Within RPBE//rev-vdW-DF2, SiCl3F* dissociation to SiCl3* and F* on Mo/Si-terminated t-MoSi2(110) (remark: not checked against measurements) is found to have a ΔE of reaction with adsorbates at infinite separation of 0.24 eV.

Within r2SCAN molecular dynamics, the Si primary knock-on atom (PKA) in Si (Fd-3m) (E_PKA = 15.7 eV, single run, coordination 4 Si, 144-atom box, 0 K, recoil angle ≈3° to [100] and 52° to a PKA-to-neighbor bond vector, impact parameter b = 1.9 Å for Si 1.4 Å ahead) is found to have an excess potential energy over the defect-free crystal at t = 36.44 fs of 8.86 eV, an excess potential energy over the defect-free crystal at t = 57.27 fs of 12.11 eV and an excess potential energy over the defect-free crystal at t = 81.84 fs of 12.77 eV.

wurtzite Al0.67Sc0.33N with La on 16.7% of the cation sites ((0001) film at -3% biaxial strain, one quasi-random Al24Sc16La8N48 cell) was studied in r2SCAN+rVV10 (remark: not checked against measurements), where its static dielectric constant perpendicular to c at fixed strain equals 13.91 and its ε_33^S (static) equals 16.10.

Within scalar-relativistic r2SCAN, the tantalum–rhenium neutral-atom pair in isolation (spin-polarized (unrestricted), lowest state found) (remark: spin-contaminated, so the true ground state's may differ) is found to have a net number of unpaired electrons at 1.4 Å of 0.00, a net number of unpaired electrons at 1.5 Å of 0.00 and a net number of unpaired electrons at 2 Å of 0.00.

Al on Rh's site in Rh (Fm-3m) (108-site supercell) was studied in r2SCAN, where its q_Bader(Al) equals 2.07 e, its nearest Al–Rh separation equals 2.68 Å, its off-center displacement of Al equals 0.00 Å, its coordination number of Al equals 12, its relaxation volume ΔV_rel equals -0.2 Å3 and its average principal value of the force-dipole tensor equals -0.4 eV.

Within rev-vdW-DF2, SiClI2_ads → SiClI_ads + I_ads on silicon-terminated TiSi2(111) with the C54 structure (remark: this method missed its lab check) is found to have an E_a from the adsorbed reactant of 0.11 eV.

the reactant complex of the gas-phase ligand exchange Ni(tmeda)Cl2 + Si2H6 → NiH(tmeda)Cl + SiH3SiH2Cl (triplet; tmeda: tetramethylethylenediamine) was studied in r2SCAN-D4//ωB97X-D3(BJ) (ωB97X-V for some structures) (remark: not checked against measurements), where its H_rel (298 K, separated reactants as zero) equals -20.1 kJ/mol.

the reaction Ru(C6H6)(chd)(g) → Ru(s) + 2 C6H6(g) + H2(g) (chd: 1,3-cyclohexadiene) was studied in rev-vdW-DF2 (remark: this method missed its lab check, putting depositions too far uphill), where its ΔE_rxn (electronic) equals -1.04 eV, its ΔG at 200 °C with each gas at 1 bar equals -2.57 eV, its ΔG at 300 °C with each gas at 1 bar equals -2.84 eV and its ΔG at 400 °C with each gas at 1 bar equals -3.11 eV.

antipolar orthorhombic (Pbca) Hf0.5Zr0.5O2 with La on 6.25% of the cation sites, Ga on 6.25% of the cation sites and compensating vacancies on 3.12% of the O sites (stress-free, one quasi-random Hf14Zr14La2Ga2O62 cell) was studied in HSE06 on r2SCAN+rVV10 geometries (remark: not checked against measurements), where its relative energy (polar Pca2_1 phase = 0) equals -1.0 meV per formula unit.

Within r2SCAN ΔSCF, an In atom (neighbours O at 2.05, 2.07, 2.13, 2.30, 2.39 and 2.51 Å; nearest metal Zn at 2.94 Å; 2.57 Å from the defect) at an O vacancy (charge +2; the missing O was bonded to 3 In; nearest metals In at 2.3 Å, In at 2.6 Å, In at 2.7 Å, Ga at 2.8 Å and Ga at 3.1 Å) in a-InGaZnO4 (cooling rate 3 K/ps) (remark: not checked against measurements; a learned potential made the glass; without the cell's charged background, about 0.2 eV higher per unit of positive charge) is found to have an In 3d XPS binding energy shift vs. the mean over In atoms in the defect-free film of 0.63 eV.

Mn at the Mo Σ3 (112) symmetric tilt GB with [1-10] tilt axis (bcc) (most compressed Mo substitutional site, solute coverage 1/0.73 nm⁻²) was studied in r2SCAN (remark: this method missed its lab check), where its energy change on moving the solute from a substitutional site in bulk Mo to the segregation site equals 0.11 eV.

Mn diffusion along the coincidence interface of Cu(111) with β-Si3N4(0001) (9:1 lattice match, 0° rotation, strains of -0.3% and -0.3% in Si3N4) was studied in PBEsol (remark: the same calculation in r2SCAN missed its lab check; an idealized interface), where its E(substitutional Mn) − E(most stable Mn state there) equals 0.00 eV, its E(Mn_Cu + V_Cu pair) − E(most stable Mn state there) equals 0.63 eV and its energy of the Mn interstitial/interstitialcy relative to the lowest-energy Mn configuration there equals 0.34 eV.

Within r2SCAN+rVV10, a free-standing (100) slab of tetragonal (P42/nmc) HfO2 with 8 cation layers (indexing cell: 3.6 × 3.6 × 5.2 Å, surface substitution: 3 O by 2 N, substitutions per face: 1 per 37 Å² cell) (remark: not checked against measurements; it may have no barrier to the lower form; rough, as the bare film leaves this phase; only metastable) is found to have a formation energy from the clean slab per 2 N substituted for 3 O (NH3 consumed, H2O released, negative if exothermic) of 5.199 eV.

the rutile phase of TiO2 ((100) film at -3% biaxial strain, space group Pnnm, the ideal rutile cell's axes) was studied in LDA (remark: not checked against measurements), where its lattice constant a equals 4.719 Å, its lattice parameter b equals 4.415 Å, its lattice parameter c equals 2.832 Å and its V_cell/Z equals 29.50 Å3.

Within ωB97X-D3(BJ), an intermediate in the gas-phase ligand-exchange reaction InF3 + Al(CH3)2Cl → InClF2 + Al(CH3)2F (singlet, both breaking and forming bonds present) is found to have an Al–F separation for the bond created by the reaction of 1.80 Å and a Mayer bond order of the new Al–F bond made by the reaction of 0.65.

Within RPBE, an unsaturated bond on a Ga atom bonded to three N atoms, close to the interface of SiO2 on the polar faces of GaN (0.7 Å into the GaN from interface 1, the Ga face, (0001), of GaN against SiO2, total charge 0, reaction: Ga-H + HF → Ga-F + H2) (remark: one path at one site in one model; the H2 is bound to the site; an end point may not be fully relaxed; more than one step, with one saddle converged; not checked against measurements) is found to have an E(TS) w.r.t. isolated passivated site (q = 0) + gas-phase HF of 0.61 eV.